Calculated properties

compound	case	theory	remark	result
Mg-doped BAs (F-43m, 6.25% of B sites substituted, 2.3×10²¹ cm⁻³)	neutral dopants arranged periodically, fixed undoped r2SCAN cell, without spin-orbit interaction	r²SCAN	the same calculation in HSE06 missed its lab check	optical effective mass (undoped host with as many holes in rigid bands) 0.379 m_e; unscreened plasma energy (undoped host with as many holes in rigid bands) 2.88 eV
Se-doped BAs (F-43m, 6.25% of As sites substituted, 2.3×10²¹ cm⁻³)	neutral dopants arranged periodically, fixed undoped r2SCAN cell, without spin-orbit interaction	HSE06 on r2SCAN geometries	this method missed its lab check	optical effective mass (undoped host with as many electrons in rigid bands) 0.392 m_e; unscreened plasma energy (undoped host with as many electrons in rigid bands) 2.83 eV